Simulation summary

compound & symmetry & system & theory & remark & result \\
\hline
1T-TiSe$_{2}$ & - & +2.4% uniaxial strain along [1-100], other dimensions held & vdW-DF3-opt1 & - & density of states within about 0.2 eV of the Fermi energy 0.333 states/eV per atom; mean Fermi velocity ⟨v$_{F}$⟩ 3.556 10⁵ m/s; energy difference ΔE with respect to the unstrained lattice 4.031 meV per atom; uniaxial tensile stress (negative in compression) 2.702 GPa \\
ZnP2 & P63/mmc & on the lattice of HgP2 & WC & - & density of states within about 0.2 eV of the Fermi energy 0.140 states/eV per atom \\
Sr$_{2}$Hg$_{2}$PAs & P-6m2, No. 187 & - & rSCAN & - & density of states within about 0.2 eV of the Fermi energy 0.426 states/eV per atom \\
Zr$_{2}$TiAu & P4/mmm, No. 123 & on the lattice of Zr2TiCu & PBEsol & - & density of states within about 0.2 eV of the Fermi energy 0.771 states/eV per atom; polarization-averaged intraband plasma energy 3.796 eV; in-plane Drude plasma frequency 4.222 eV; Drude plasma frequency for light polarized along c 2.755 eV; ρ$_{0λ}$ averaged over transport directions 12.74 10⁻¹⁶ Ω m²; (ρλ)_ab 9.974 10⁻¹⁶ Ω m² \\
KSrHf$_{2}$O$_{6}$ & P4/mmm, No. 123 & - & optB88-vdW+U & - & density of states within about 0.2 eV of the Fermi energy 0.554 states/eV per atom \\
cubic BaMoO$_{3}$ & - & -2% uniaxial strain along [111] & HSE12s+SOC & - & density of states within about 0.2 eV of the Fermi energy 0.322 states/eV per atom; energy difference ΔE with respect to the unstrained lattice 3.324 meV per atom; uniaxial tensile stress (negative in compression) -4.449 GPa \\
ScNb$_{2}$Mg & P4/mmm, No. 123 & - & LAK & doubtful: the average over energy may be far from the value at the Fermi level itself, and can even change the other way & density of states within about 0.2 eV of the Fermi energy 0.982 states/eV per atom \\
CaZn$_{2}$In & P4/mmm, No. 123 & - & LDA & - & density of states within about 0.2 eV of the Fermi energy 0.511 states/eV per atom \\
Hf$_{3}$Se$_{4}$Te$_{2}$ & P3m1, No. 156 & - & HSE06+D3(BJ) & - & density of states within about 0.2 eV of the Fermi energy 0.102 states/eV per atom \\
RuB$_{2}$ & Pmmn, No. 59 & +1% biaxial strain in the (010) plane & TPSS & - & density of states within about 0.2 eV of the Fermi energy 0.219 states/eV per atom \\
BaCaMg & P4/nmm & - & PBEsol & - & density of states within about 0.2 eV of the Fermi energy 1.050 states/eV per atom; Voigt–Reuss–Hill shear modulus 10.02 GPa; Young's modulus (Voigt–Reuss–Hill average) 24.90 GPa; stiffness matrix element C11 23.32 GPa; stiffness matrix element C12 11.03 GPa; stiffness matrix element C13 13.36 GPa \\
CaNi$_{2}$Si & Pmmn, No. 59 & on the lattice of BaNi2Si & vdW-DF-cx & - & density of states within about 0.2 eV of the Fermi energy 0.486 states/eV per atom \\